Calculated properties

| crystal | theory | remark | log10 of an upper bound on the rate constant in cm³ molecule⁻¹ s⁻¹ (100 °C, high-pressure limit) | log10 of an upper bound on the rate constant in cm³ molecule⁻¹ s⁻¹ (200 °C, high-pressure limit) | log10 of an upper bound on the rate constant in cm³ molecule⁻¹ s⁻¹ (300 °C, high-pressure limit) | log10 of an upper bound on the rate constant in cm³ molecule⁻¹ s⁻¹ (400 °C, high-pressure limit) |
|---|---|---|---|---|---|---|
| protonolysis reaction Ni(OH)Cl(g) + H$_{2}$O(g) → Ni(OH)$_{2}$(g) + HCl(g) | collision-limit rate theory on ωB97M-V//ωB97X-D3(BJ) | this method missed its lab check on rates; no saddle was found, and the real rate may be far lower | -20.3 | -18.1 | -16.6 | -15.5 |